Relaxed structures from a DFT study of interstitial C near the interface of SiO2 on 4H-SiC(1-100)

They can include metastable forms and reference structures, such as a clean host or a free molecule. Learned potentials proposed many of the starting structures, and made any amorphous part.

A periodic cell (C81H4O69Si112, charge -2), relaxed in HSE06:
266
Lattice="12.3112 0 0 0 10.0772 0 -0.1149 0.7693 25.09" pbc="T T T"
Si 7.628 5.163 0.191
Si 4.529 5.274 0.18
C 7.771 7.068 0.205
C 1.494 7.179 0.248
C 4.612 7.188 0.162
H 3.04 10.019 0.178
Si 1.481 5.289 0.326
Si 10.75 5.138 0.367
C 10.747 7.03 0.378
C 6.078 4.571 1.05
Si 6.1 2.685 1.143
Si 3.03 2.778 1.122
C 9.152 4.533 1.134
Si 3.062 7.755 1.142
Si 6.172 7.763 1.065
Si 12.298 2.641 1.166
Si 9.187 2.688 1.238
C 12.303 4.528 1.18
C 3.038 4.672 1.186
Si 9.218 7.749 1.213
Si 12.284 7.752 1.197
C 3.048 9.622 1.202
C 6.173 9.647 1.167
C 9.195 9.645 1.192
C 12.238 9.631 1.203
Si 1.504 0.186 2.05
Si 4.596 0.195 2.03
C 1.535 2.079 2.023
C 4.553 2.094 1.996
Si 7.667 0.182 2.103
Si 10.727 0.178 2.108
C 7.632 2.078 2.068
C 10.747 2.072 2.071
Si 6.113 5.209 2.88
Si 9.181 5.202 2.926
C 3.057 7.129 2.919
C 6.153 7.107 2.853
C 12.288 7.092 2.946
Si 3.048 5.242 2.954
Si 12.285 5.191 2.957
C 9.21 7.098 2.954
Si 1.518 2.696 3.812
Si 4.572 2.7 3.795
Si 7.648 2.695 3.833
Si 10.745 2.692 3.837
C 1.514 4.586 3.837
C 4.588 4.591 3.799
C 7.643 4.584 3.799
C 10.729 4.58 3.814
Si 1.516 7.737 3.831
Si 4.606 7.743 3.788
Si 7.665 7.725 3.822
Si 10.75 7.721 3.847
C 1.503 9.624 3.817
C 4.598 9.631 3.8
C 7.668 9.613 3.848
C 10.739 9.61 3.854
Si 3.05 0.174 4.701
Si 6.122 0.177 4.715
Si 9.204 0.171 4.739
Si 12.285 0.173 4.727
C -0.02 2.07 4.692
C 3.048 2.07 4.682
C 6.104 2.07 4.683
C 9.198 2.067 4.695
Si 1.505 5.214 5.619
Si 4.588 5.216 5.585
Si 7.655 5.213 5.593
Si 10.735 5.211 5.603
C 1.511 7.108 5.6
C 4.598 7.112 5.562
C 7.664 7.105 5.587
C 10.746 7.102 5.607
Si -0.026 2.69 6.475
Si 3.043 2.692 6.462
Si 6.11 2.689 6.466
Si 9.204 2.689 6.475
C 3.052 4.585 6.48
C 6.115 4.579 6.459
C 9.2 4.58 6.471
C 12.269 4.581 6.488
Si -0.031 7.729 6.508
Si 3.059 7.73 6.48
Si 6.129 7.734 6.479
Si 9.205 7.73 6.497
C -0.027 9.616 6.488
C 3.047 9.617 6.465
C 6.125 9.621 6.474
C 9.21 9.616 6.494
C 1.515 2.065 7.337
C 4.566 2.066 7.329
C 7.655 2.066 7.312
C 10.752 2.069 7.333
Si 1.511 10.248 7.375
Si 4.582 10.249 7.36
Si 7.668 10.252 7.374
Si 10.75 10.25 7.394
Si 6.118 5.208 8.241
C 6.135 7.102 8.235
Si 3.051 5.211 8.277
Si 9.202 5.21 8.267
Si 12.256 5.207 8.287
C -0.038 7.1 8.277
C 3.06 7.104 8.251
C 9.207 7.103 8.257
Si 1.502 2.678 9.123
Si 4.564 2.69 9.11
Si 7.669 2.683 9.096
Si 10.742 2.685 9.127
C 1.493 4.57 9.129
C 7.651 4.578 9.088
Si 1.515 7.728 9.146
Si 4.613 7.724 9.142
C 1.506 9.613 9.142
C 4.587 9.609 9.112
C 7.677 9.617 9.129
C 4.595 4.58 9.152
C 10.719 4.584 9.195
Si 7.67 7.736 9.15
Si 10.727 7.726 9.187
C 10.754 9.61 9.156
C 6.099 2.064 9.897
C 9.209 2.063 9.915
C 3.028 2.046 10.006
C -0.017 2.073 9.983
Si 3.055 10.225 10.02
Si 6.133 10.265 9.989
Si 9.218 10.272 10.05
Si -0.033 10.253 10.071
Si 1.48 5.2 10.906
Si 7.644 5.204 10.858
C 1.524 7.097 10.906
C 4.648 7.091 10.914
C 7.671 7.106 10.914
Si 4.646 5.19 10.97
Si 10.693 5.205 11.035
C 10.711 7.102 10.981
Si 6.179 2.628 11.672
C 3.031 4.56 11.736
C 6.127 9.65 11.73
Si 9.216 2.593 11.764
Si 3.016 2.678 11.784
Si 12.196 2.663 11.791
C 6.195 4.535 11.836
C 9.095 4.494 11.794
Si -0.027 7.727 11.789
Si 3.102 7.684 11.767
Si 6.165 7.801 11.799
C 3.076 9.57 11.793
C 9.232 9.624 11.81
C -0.047 4.592 11.886
Si 9.17 7.786 11.855
C -0.011 9.58 11.859
C 7.665 2.01 12.41
C 10.729 2.002 12.533
C 4.581 2.077 12.568
Si 4.62 10.269 12.644
Si 7.675 10.349 12.607
C 1.462 2.023 12.671
Si 1.549 10.195 12.674
Si 10.75 10.317 12.741
O 8.655 4.728 13.177
O 3.246 6.901 13.217
O -0.013 7.036 13.279
Si 3.025 5.295 13.42
O 6.341 7.524 13.424
O 8.937 7.467 13.473
Si 7.069 4.422 13.566
Si 0.11 5.438 13.575
H 4.641 9.804 14.045
C 1.086 2.453 14.06
H 0.123 2.993 14.108
O 7.629 9.686 14.122
Si 4.805 2.932 14.155
O 1.598 5.126 14.157
O 1.725 9.633 14.186
O 4.128 4.452 14.254
Si 7.641 8.071 14.286
O 10.843 9.78 14.325
O 6.382 3.164 14.39
O 11.428 5.115 14.813
O 6.826 5.442 14.835
O 1.621 2.172 15.097
O 4.227 2.136 15.424
Si 1.751 8.997 15.656
O 2.799 7.752 15.751
O 7.667 7.866 15.909
Si 11.194 9.44 15.854
O 0.232 8.529 15.981
Si 6.156 5.267 16.302
Si 11.34 4.709 16.365
O 11.031 3.131 16.488
O 5.122 6.514 16.453
O 9.97 8.737 16.627
O 11.548 0.649 16.763
Si 4.17 2.916 16.834
Si 4.011 7.595 16.816
O 2.262 10.084 16.76
O 5.426 3.92 16.861
O 2.919 3.905 17.073
O 10.119 5.481 17.075
O 4.632 9.102 17.071
O 0.433 4.962 17.173
Si 8.511 8.391 17.206
O 7.404 5.262 17.301
Si 11.706 2.048 17.47
Si 3.586 10.218 17.682
Si 1.525 3.958 17.847
O 4.146 1.652 17.87
O 0.908 2.464 17.856
Si 8.794 5.568 17.991
O 7.78 9.666 17.97
O 3.292 7.179 18.218
O 8.671 7.176 18.316
O 10.982 2.107 18.919
O 8.905 4.412 19.156
O 3.235 9.678 19.182
O 1.852 4.399 19.375
Si 3.35 8.099 19.541
Si 8.014 10.235 19.494
O 9.577 9.817 19.657
O 7.887 1.821 19.779
O 4.808 7.831 20.177
Si 8.562 3.288 20.297
O 2.085 7.703 20.445
O 11.7 8.208 20.364
Si 11.269 2.193 20.504
O 7.01 9.356 20.483
Si 1.215 4.377 20.849
Si 10.671 9.415 20.762
O 0.186 3.135 20.96
O 0.422 5.787 21.047
O 11.524 0.688 21.065
O 9.904 2.834 21.089
Si 0.631 7.395 21.058
Si 6.111 8.108 21.076
O 6.932 6.713 21.249
O 7.775 4.211 21.423
O 2.42 4.156 21.949
O 9.694 8.991 21.971
Si 7.795 5.671 22.157
O 9.238 6.442 22.35
O 5.503 8.367 22.548
O 0.642 7.912 22.576
Si 9.383 7.898 23.081
O 2.942 8.98 23.139
Si 2.734 4.515 23.495
Si 4.479 8.937 23.633
O 7.316 5.482 23.709
Si 1.412 8.796 23.663
O 0.768 10.304 23.702
O 4.084 5.424 23.757
O 4.966 10.502 23.756
O 7.649 0.895 23.877
O 10.493 0.863 23.913
O 1.452 5.425 23.915
O 8.013 8.239 23.925
H 10.684 5.499 24.044
O 10.656 8.107 24.064
Si 11.981 1.032 24.583
Si 6.177 1.115 24.573
Si 9.07 1.2 24.623
O 2.856 3.266 24.562
O -0.095 2.648 24.773
O 5.966 2.723 24.752
O 9.08 2.82 24.825

A periodic cell (C80H4O69Si112), relaxed in r2SCAN:
265
Lattice="12.3112 0 0 0 10.0772 0 -0.1149 0.7693 25.09" pbc="T T T"
Si 7.628 5.162 0.18
Si 4.535 5.272 0.17
C 7.766 7.066 0.204
C 1.496 7.175 0.238
C 4.61 7.185 0.157
H 3.041 10.019 0.171
Si 10.754 5.136 0.345
Si 1.485 5.285 0.308
C 10.747 7.028 0.371
C 6.081 4.569 1.049
Si 6.102 2.686 1.135
Si 3.033 2.775 1.113
C 9.157 4.533 1.125
Si 3.061 7.754 1.13
Si 6.168 7.766 1.054
Si 12.301 2.643 1.155
Si 9.189 2.689 1.225
C -0.006 4.529 1.17
C 3.04 4.668 1.18
Si 9.219 7.751 1.198
Si 12.287 7.752 1.182
C 3.049 9.622 1.196
C 6.173 9.648 1.158
C 9.197 9.646 1.178
C 12.239 9.631 1.19
Si 1.504 0.186 2.037
Si 4.598 0.196 2.019
C 1.535 2.079 2.025
C 4.556 2.094 2
Si 7.669 0.181 2.088
Si 10.729 0.177 2.093
C 7.637 2.078 2.067
C 10.749 2.072 2.069
Si 3.05 5.241 2.944
Si 6.115 5.208 2.872
Si 9.185 5.202 2.914
Si 12.287 5.191 2.945
C 3.058 7.128 2.917
C 6.154 7.107 2.852
C 9.212 7.098 2.948
C 12.29 7.092 2.941
Si 1.52 2.696 3.81
Si 4.574 2.7 3.794
Si 7.653 2.695 3.828
Si 10.748 2.692 3.831
C 1.515 4.585 3.839
C 4.59 4.59 3.803
C 7.648 4.583 3.801
C 10.732 4.58 3.815
Si 1.518 7.736 3.821
Si 4.608 7.742 3.78
Si 7.668 7.725 3.811
Si 10.752 7.721 3.835
C 1.505 9.624 3.816
C 4.599 9.631 3.801
C 7.671 9.613 3.845
C 10.741 9.61 3.85
Si 3.052 0.173 4.694
Si 6.126 0.175 4.707
Si 9.207 0.169 4.73
Si 12.287 0.172 4.718
C -0.021 2.07 4.705
C 3.049 2.07 4.697
C 6.111 2.07 4.694
C 9.204 2.067 4.708
Si 1.507 5.214 5.614
Si 4.591 5.215 5.582
Si 7.66 5.212 5.587
Si 10.739 5.211 5.597
C 1.514 7.107 5.604
C 4.6 7.112 5.568
C 7.669 7.105 5.589
C 10.749 7.102 5.608
Si -0.025 2.692 6.479
Si 3.044 2.693 6.47
Si 6.119 2.691 6.466
Si 9.21 2.69 6.48
C 3.054 4.583 6.492
C 6.121 4.578 6.47
C 9.206 4.58 6.484
C 12.27 4.581 6.502
Si -0.027 7.727 6.5
Si 3.06 7.729 6.476
Si 6.133 7.732 6.472
Si 9.209 7.727 6.489
C -0.024 9.615 6.493
C 3.049 9.617 6.473
C 6.129 9.62 6.48
C 9.214 9.615 6.499
C 4.577 2.066 7.346
C 7.666 2.064 7.34
C 1.508 2.065 7.364
C 10.756 2.067 7.372
Si 1.512 10.247 7.374
Si 4.585 10.247 7.357
Si 7.672 10.248 7.368
Si 10.755 10.244 7.387
Si 6.122 5.209 8.241
C 6.14 7.102 8.243
Si 3.053 5.211 8.278
Si 9.207 5.21 8.268
Si 12.262 5.209 8.29
C -0.034 7.1 8.287
C 3.061 7.104 8.262
C 9.211 7.102 8.266
Si 1.5 2.682 9.136
Si 4.575 2.695 9.111
Si 7.674 2.687 9.105
C 7.659 4.577 9.109
Si 4.616 7.724 9.139
Si 7.674 7.73 9.148
C 4.589 9.611 9.123
C 7.68 9.614 9.139
Si 10.755 2.694 9.151
C 1.493 4.571 9.154
C 4.6 4.581 9.17
C 10.723 4.583 9.226
Si 1.518 7.727 9.151
Si 10.733 7.719 9.184
C 1.509 9.614 9.155
C 10.762 9.606 9.164
C 6.116 2.064 9.934
C 3.032 2.045 10.002
C 9.221 2.046 9.968
Si 3.057 10.222 10.029
Si 9.224 10.24 10.035
Si 6.13 10.253 9.991
C -0.016 2.068 10.065
Si -0.021 10.236 10.075
Si 1.491 5.22 10.919
Si 7.643 5.218 10.863
C 1.524 7.107 10.927
C 4.651 7.099 10.919
C 7.676 7.112 10.929
Si 4.639 5.212 10.974
C 10.713 7.105 10.996
Si 10.704 5.221 11.056
Si 3.035 2.729 11.73
Si 6.132 2.667 11.691
C 6.121 9.642 11.743
Si 9.208 2.634 11.752
Si -0.049 2.743 11.829
C 9.089 4.502 11.821
C 3.031 4.59 11.768
Si -0.027 7.718 11.81
Si 3.109 7.687 11.782
Si 6.159 7.787 11.812
C 3.077 9.564 11.807
C 9.247 9.625 11.818
C -0.03 4.616 11.933
C 6.195 4.562 11.859
Si 9.175 7.766 11.873
C -0.02 9.578 11.871
C 7.659 1.958 12.366
C 4.556 2.083 12.575
Si 7.665 10.267 12.612
C 10.755 2.04 12.674
Si 1.552 10.148 12.713
Si 4.606 10.268 12.664
C 1.526 1.986 12.813
Si 10.764 10.242 12.776
O 8.629 4.684 13.231
O 3.276 6.929 13.238
O -0.039 7.053 13.31
O 6.345 7.503 13.439
Si 3.027 5.326 13.469
O 8.935 7.46 13.496
Si 7.013 4.527 13.606
Si 0.128 5.457 13.636
H 10.698 2.453 13.691
O 1.493 2.477 14.01
O 7.635 9.676 14.14
H 4.644 9.826 14.073
Si 4.779 2.949 14.163
O 1.613 5.223 14.233
O 1.694 9.617 14.224
O 6.401 3.146 14.298
O 4.177 4.495 14.254
Si 7.634 8.047 14.33
O 10.814 9.793 14.351
O 11.39 5.059 14.792
O 6.811 5.453 14.917
O 4.113 2.16 15.39
Si 1.713 8.974 15.695
O 2.761 7.736 15.777
O 7.629 7.852 15.942
Si 11.166 9.415 15.894
O 0.19 8.493 15.991
Si 11.267 4.695 16.363
Si 6.112 5.281 16.384
O 10.952 3.112 16.48
O 5.077 6.519 16.485
O 9.928 8.711 16.618
O 11.515 0.639 16.765
Si 4.093 2.937 16.822
O 5.396 3.885 16.811
O 2.204 10.106 16.76
Si 3.969 7.604 16.857
O 2.873 3.973 17.012
O 10.021 5.479 17.01
O 4.579 9.123 17.077
O 0.352 4.977 17.174
Si 8.481 8.382 17.25
O 7.326 5.271 17.413
Si 11.681 2.05 17.459
O 0.915 2.469 17.682
Si 3.526 10.232 17.703
Si 1.48 3.984 17.811
O 4.064 1.681 17.855
Si 8.765 5.561 18.031
O 7.755 9.667 17.98
O 3.252 7.188 18.252
O 8.662 7.174 18.354
O 11.04 2.128 18.934
O 8.945 4.395 19.166
O 3.181 9.691 19.198
O 1.812 4.359 19.348
Si 8.022 10.236 19.51
Si 3.332 8.113 19.579
O 9.595 9.818 19.623
O 7.9 1.819 19.781
O 4.814 7.868 20.165
Si 8.58 3.275 20.318
O 11.692 8.18 20.348
Si 11.292 2.174 20.533
O 2.085 7.693 20.491
O 7.03 9.354 20.501
Si 10.674 9.397 20.748
Si 1.22 4.36 20.851
O 0.212 3.104 21
O 0.416 5.765 21.04
O 11.545 0.659 21.061
O 9.919 2.808 21.107
Si 0.615 7.374 21.069
Si 6.121 8.104 21.08
O 6.933 6.699 21.225
O 7.785 4.201 21.426
O 2.449 4.158 21.924
O 9.677 8.996 21.948
Si 7.798 5.668 22.15
O 9.241 6.442 22.34
O 0.606 7.898 22.586
O 5.513 8.341 22.555
Si 9.38 7.903 23.066
O 2.939 8.953 23.114
Si 2.748 4.507 23.477
Si 1.408 8.787 23.648
Si 4.475 8.925 23.621
O 4.098 5.417 23.748
O 7.31 5.48 23.701
O 0.778 10.304 23.687
O 4.956 10.495 23.744
O 7.646 0.893 23.856
O 10.496 0.865 23.889
O 1.46 5.416 23.898
O 8.005 8.247 23.907
H 10.693 5.49 24.025
O 10.656 8.127 24.046
Si 11.986 1.032 24.562
Si 6.171 1.112 24.553
Si 9.07 1.198 24.598
O 2.863 3.258 24.554
O 5.963 2.723 24.744
O -0.09 2.651 24.763
O 9.079 2.82 24.813
